DFT results

Crystal; Space group; Functional; Remark; Formation energy referenced to the I4/mmm phases of Cs2AgAuF6 and Cs2AgAuCl6 [meV/atom]
Cs2AgAuCl4F2; Fmmm; r2SCAN+D3(BJ); doubtful: it includes the strain energy of another functional's geometry; 28.99